Calculated properties

formula; case; functional; remark; height of the mobile cation above the layer's middle [Å]
single-layer AgBiP2Se6 with the CuInP2S6 structure; relaxed from a polar start, dipole up; r2SCAN; "the same calculation in r2SCAN+rVV10 missed its lab check; it has no polar well"; 0.08
single-layer CuInP2Se6 with the CuInP2S6 structure; ε_biaxial = -2%, optimized from a polar input structure, P along +z; r2SCAN; the same calculation in r2SCAN+rVV10 missed its lab check; 1.327